Computed values

NaMgHBr2 (Pmmm), under 5 GPa pressure
functional: LDA
volume: 18.0 A^3/atom

Mo2ZrN3 (P-3m1), +2% (0001) biaxial strain
functional: PET-MAD-S 1.6 (machine-learned potential)
volume: 10.9 A^3/atom